Computed values

transition-state theory on rev-vdW-DF2//r2SCAN+rVV10 gives the reaction RuCp2 → C10H9Ru* + H* (by C-H scission; RuCp2 = bis(cyclopentadienyl)ruthenium) at a full inhibitor layer of pyridine (bound by pyridine → C5H4N* + ½ H2; 4.7 per nm²) on bare Cu(111) (1.48 nm² cell, gas at 10 Pa) (remark: not checked against measurements; from a constrained structure, not a true saddle; the final products' energy is unknown; the inhibitors move aside, over an unknown barrier; with estimated vibrations) a log10 of the net rate per site in s⁻¹, ignoring competing reactions (150 °C) of -49.0, a log10 of the net rate per site in s⁻¹, ignoring competing reactions (250 °C) of -39.6 and a log10 of the net rate per site in s⁻¹, ignoring competing reactions (350 °C) of -33.1.
transition-state theory on ωB97M-V//r2SCAN+rVV10 gives the reaction Mo(NMe2)3* + H2 → MoH(NMe2)2* + HNMe2 on amorphous Al2O3 substrate (OH density 7.2/nm²) after the tetrakis(dimethylamino)molybdenum precursor chemisorbs on O-H* and loses one ligand as dimethylamine to leave O-Mo(NMe2)3* (1.11 nm² surface unit cell, gas-phase pressure of 10 Pa) (remark: not checked against measurements; a spin crossing wasn't calculated; a structure isn't fully relaxed; its electronic state is in doubt; one patch of a glass that a learned potential made; the path was followed in a higher electronic state; the precursor's own reaction is doubtful; the slab has a lower form) a log10 of the net rate per site in s⁻¹, ignoring competing reactions (150 °C) of -8.0, a log10 of the net rate per site in s⁻¹, ignoring competing reactions (250 °C) of -6.0, a log10 of the net rate per site in s⁻¹, ignoring competing reactions (350 °C) of -4.6 and a log10 of the net rate per site in s⁻¹, ignoring competing reactions (450 °C) of -3.5.
transition-state theory on r2SCAN+rVV10 gives the reaction C4H11O3Si* + H* → C4H10 + H2O3Si* at a full inhibitor layer of butyltrihydroxysilane (bound by Si(nBu)(OH)3 + NH2* → SiC4H11O3* + NH3; 3.4 per nm²) on a-Si3N4 with 4.3 NH2/nm² and 4.3 NH/nm² (in-plane cell area 1.16 nm²) (remark: this method missed its lab check on layers' densities and losses; its edge-sharing tetrahedra may be unusually reactive; one patch of a glass that a learned potential made; the slab has a lower form) a log10 of the net rate per site in s⁻¹, ignoring competing reactions (150 °C) of -22.6, a log10 of the net rate per site in s⁻¹, ignoring competing reactions (250 °C) of -15.9, a log10 of the net rate per site in s⁻¹, ignoring competing reactions (350 °C) of -11.4 and a log10 of the net rate per site in s⁻¹, ignoring competing reactions (450 °C) of -8.1.
transition-state theory on r2SCAN+rVV10 predicts that the reaction Ru(tmm)(CO)3 → Ru(tmm)(CO)2* + CO* (Ru(tmm)(CO)3 = tricarbonyl(trimethylenemethane)ruthenium) at a full inhibitor layer of aniline (bound by aniline → C6H6N* + ½ H2; 2.6 per nm²) on Mo (110), bare (1.54 nm² surface unit cell, gas-phase pressure of 10 Pa) (remark: not checked against measurements; from a constrained structure, not a true saddle; the inhibitors move aside, over an unknown barrier; the product can fall back, so it assumes a further step that takes 1 s; the top may be a constrained point on the way into the layer; with estimated vibrations) has a log10 of the net rate per site in s⁻¹, ignoring competing reactions (150 °C) of -11.0, a log10 of the net rate per site in s⁻¹, ignoring competing reactions (250 °C) of -11.8 and a log10 of the net rate per site in s⁻¹, ignoring competing reactions (350 °C) of -12.4.
transition-state theory on r2SCAN+rVV10 predicts that the reaction [C2H3O2]* + Ru(PhEt)(Et-chd) → [C2H3O2]Ru(PhEt)* + Et-chd (Ru(PhEt)(Et-chd) = (1-ethyl-1,4-cyclohexadiene)(ethylbenzene)ruthenium) at a full inhibitor layer of acetic acid (bound by AcOH + OH* → C2H3O2* + H2O; 0.7 per nm²) on methylated amorphous SiO2 with 2.8 Si-CH3/nm² and 1.4 OH/nm² (model of SiOCH) (1.45 nm² surface unit cell, gas-phase pressure of 10 Pa) (remark: not checked against measurements; crowded by its periodic images; no saddle was found; one patch of a glass that a learned potential made; the products lie above the transition state; the slab may have a lower form; with estimated vibrations) has a log10 of the net rate per site in s⁻¹, ignoring competing reactions (150 °C) of -31.0, a log10 of the net rate per site in s⁻¹, ignoring competing reactions (250 °C) of -25.0 and a log10 of the net rate per site in s⁻¹, ignoring competing reactions (350 °C) of -21.0.
transition-state theory on rev-vdW-DF2//r2SCAN+rVV10 predicts that the reaction [C4H7O]* + Hf(OtBu)4 → OtBu* + [C4H7O]Hf(OtBu)3* (Hf(OtBu)4 = tetrakis(tert-butoxo)hafnium) at a full inhibitor layer of butanal (bound by butanal → C4H7O* + ½ H2; 4.0 per nm²), less one molecule per cell, on W (110), bare (1.48 nm² surface unit cell, gas-phase pressure of 10 Pa) (remark: not checked against measurements; from a constrained structure, not a true saddle; the final products' energy is unknown; with estimated vibrations) has a log10 of the net rate per site in s⁻¹, ignoring competing reactions (150 °C) of -33.6, a log10 of the net rate per site in s⁻¹, ignoring competing reactions (250 °C) of -28.6 and a log10 of the net rate per site in s⁻¹, ignoring competing reactions (350 °C) of -25.2.
transition-state theory on HSE06-D3(BJ)//r2SCAN+rVV10 gives the reaction C4H9S* → C4H8 + SH* at a full inhibitor layer of butanethiol (bound by BuSH + NH2* → C4H9S* + NH3; 3.4 per nm²) on (2×1)-reconstructed Si(100) with each dimer capped by one NH2 and one H (NH2 groups all on the same side of the row) (in-plane cell area 1.18 nm²) (remark: r2SCAN+rVV10 missed its lab check on layers' densities and losses) a log10 of the net rate per site in s⁻¹, ignoring competing reactions (150 °C) of -16.2, a log10 of the net rate per site in s⁻¹, ignoring competing reactions (250 °C) of -10.3, a log10 of the net rate per site in s⁻¹, ignoring competing reactions (350 °C) of -6.3 and a log10 of the net rate per site in s⁻¹, ignoring competing reactions (450 °C) of -3.3.
transition-state theory on optB88-vdW//r2SCAN+rVV10 gives the reaction MoO2Cl2 → MoO2Cl* + Cl* at a full inhibitor layer of bis(dimethylamino)dimethylsilane (bound by SiMe2(NMe2)2 → SiC4H12N* + C2H6N*; 1.1 per nm²) on bare TiN(100) slab (1.78 nm² surface unit cell, gas-phase pressure of 10 Pa) (remark: not checked against measurements; from a constrained structure, not a true saddle; the product can fall back, so it assumes a further step that takes 1 s; with estimated vibrations) a log10 of the net rate per site in s⁻¹, ignoring competing reactions (250 °C) of 0.5, a log10 of the net rate per site in s⁻¹, ignoring competing reactions (400 °C) of 0.6 and a log10 of the net rate per site in s⁻¹, ignoring competing reactions (550 °C) of 0.7.
transition-state theory on rev-vdW-DF2//r2SCAN+rVV10 predicts that the reaction [C6H17N2Si]* + Ta(NMe2)5 → NMe2* + [C6H17N2Si]Ta(NMe2)4* (Ta(NMe2)5 = pentakis(dimethylamido)tantalum) at a full inhibitor layer of bis(dimethylamino)dimethylsilane (bound by SiMe2(NMe2)2 → SiC6H17N2* + ½ H2; 1.9 per nm²) on Ru (0001), bare (1.57 nm² surface unit cell, gas-phase pressure of 10 Pa) (remark: not checked against measurements; from a constrained structure, not a true saddle; the final products' energy is unknown; with estimated vibrations) has a log10 of the net rate per site in s⁻¹, ignoring competing reactions (150 °C) of -40.8, a log10 of the net rate per site in s⁻¹, ignoring competing reactions (250 °C) of -34.3 and a log10 of the net rate per site in s⁻¹, ignoring competing reactions (350 °C) of -29.9.
transition-state theory on HSE06-D3(BJ)//r2SCAN+rVV10 gives the reaction OH* + BuPO3H2 → O2P(OH)Bu* + H2O (BuPO3H2 = butylphosphonic acid) on OH-terminated amorphous HfO2 (6.7 OH nm⁻²) (1.19 nm² surface unit cell, gas-phase pressure of 10 Pa) (remark: r2SCAN+rVV10 missed its lab check on sticking probabilities; a higher saddle may lie on the way; a lower path may exist; one patch of a glass that a learned potential made; with estimated vibrations) a log10 of the net rate per site in s⁻¹, ignoring competing reactions (150 °C) of 4.3, a log10 of the net rate per site in s⁻¹, ignoring competing reactions (250 °C) of 4.3, a log10 of the net rate per site in s⁻¹, ignoring competing reactions (350 °C) of 4.3 and a log10 of the net rate per site in s⁻¹, ignoring competing reactions (450 °C) of 4.2.
transition-state theory on r2SCAN+rVV10 predicts that the reaction O-[C6H11]* + HfCl4 → O-HfCl3* + [C6H11]Cl at a full inhibitor layer of 3-hexyne (bound by hexyne + H* → C6H11*; 2.7 per nm²), less one molecule per cell, on OH-terminated amorphous TiO2 (4.1 OH nm⁻²) (1.46 nm² surface unit cell, gas-phase pressure of 10 Pa) (remark: not checked against measurements; from a constrained structure, not a true saddle; one patch of a glass that a learned potential made; the separated products may be too high; with estimated vibrations) has a log10 of the net rate per site in s⁻¹, ignoring competing reactions (150 °C) of -12.7, a log10 of the net rate per site in s⁻¹, ignoring competing reactions (250 °C) of -7.8 and a log10 of the net rate per site in s⁻¹, ignoring competing reactions (350 °C) of -4.4.